Calculated properties

tetragonal SrTiO3 / DD-r2SCANH with spin-orbit coupling / energy by which the lowest direct gap exceeds the band gap with the DD-r2SCANH functional 0.00 eV
Mg2InPN4 (Pmn21) / DD-r2SCANH with spin-orbit coupling / energy by which the lowest direct gap exceeds the band gap with the DD-r2SCANH functional 0.03 eV
ScInS3 (Cmc2_1, #36) / DD-r2SCANH with spin-orbit coupling / energy by which the lowest direct gap exceeds the band gap with the DD-r2SCANH functional 0.09 eV
Ga3AlSb4 (P-43m) / DD-r2SCANH with spin-orbit coupling / energy by which the lowest direct gap exceeds the band gap with the DD-r2SCANH functional 0.04 eV
MgZnTi2O6 (R3) / DD-r2SCANH with spin-orbit coupling / energy by which the lowest direct gap exceeds the band gap with the DD-r2SCANH functional 0.06 eV
BaSiN2 (Cmce, #64) / DD-r2SCANH with spin-orbit coupling / energy by which the lowest direct gap exceeds the band gap with the DD-r2SCANH functional 0.17 eV
ThTi2O6 (C2/c, #15) / DD-r2SCANH with spin-orbit coupling / energy by which the lowest direct gap exceeds the band gap with the DD-r2SCANH functional 0.14 eV
MgAl2SiN4 (I-42m) / DD-r2SCANH / energy by which the lowest direct gap exceeds the band gap with the DD-r2SCANH functional 0.20 eV
InGaAl2O6 (Cm, #8) / DD-r2SCANH with spin-orbit coupling / energy by which the lowest direct gap exceeds the band gap with the DD-r2SCANH functional 0.10 eV
Pb3ZnNb2O9 (Cm, #8) / DD-r2SCANH with spin-orbit coupling / energy by which the lowest direct gap exceeds the band gap with the DD-r2SCANH functional 0.21 eV
ordered CdTe0.2Se0.8 (I-4m2, #119) / DD-r2SCANH with spin-orbit coupling / energy by which the lowest direct gap exceeds the band gap with the DD-r2SCANH functional 0.00 eV
ordered Ga1.5Al0.5O3 (P-1, #2) / DD-r2SCANH with spin-orbit coupling / energy by which the lowest direct gap exceeds the band gap with the DD-r2SCANH functional 0.02 eV
LiAsO3 (R3c, #161) / DD-r2SCANH with spin-orbit coupling / energy by which the lowest direct gap exceeds the band gap with the DD-r2SCANH functional 0.10 eV
BeCdSn2P4 (I-4) / DD-r2SCANH with spin-orbit coupling / energy by which the lowest direct gap exceeds the band gap with the DD-r2SCANH functional 0.03 eV
Sr3Ga2O6 (P2_1, #4) / DD-r2SCANH with spin-orbit coupling / energy by which the lowest direct gap exceeds the band gap with the DD-r2SCANH functional 0.03 eV
RhTaO4 (I4_1md, #109) / DD-r2SCANH with spin-orbit coupling / energy by which the lowest direct gap exceeds the band gap with the DD-r2SCANH functional 0.03 eV
orthorhombic Y2Mo3O12 (Pbcn, #60) / DD-r2SCANH with spin-orbit coupling / energy by which the lowest direct gap exceeds the band gap with the DD-r2SCANH functional 0.06 eV
Zn2ScSbO6 (R3) / DD-r2SCANH with spin-orbit coupling / energy by which the lowest direct gap exceeds the band gap with the DD-r2SCANH functional 0.01 eV
FeSi2 (Cmce, #64) / DD-r2SCANH / energy by which the lowest direct gap exceeds the band gap with the DD-r2SCANH functional 0.07 eV
Ag3NSeO3 (R3c, #161) / DD-r2SCANH with spin-orbit coupling / energy by which the lowest direct gap exceeds the band gap with the DD-r2SCANH functional 0.10 eV
Zn2SnSiP4 (I-4) / DD-r2SCANH with spin-orbit coupling / energy by which the lowest direct gap exceeds the band gap with the DD-r2SCANH functional 0.27 eV
Li2BeCl4 (Pnma, #62) / DD-r2SCANH / energy by which the lowest direct gap exceeds the band gap with the DD-r2SCANH functional 0.00 eV
Sc2TeS2 (Immm, #71) / DD-r2SCANH with spin-orbit coupling / energy by which the lowest direct gap exceeds the band gap with the DD-r2SCANH functional 0.56 eV
Ca2HgZnTe4 (I-42m, #121) / DD-r2SCANH with spin-orbit coupling / energy by which the lowest direct gap exceeds the band gap with the DD-r2SCANH functional 0.06 eV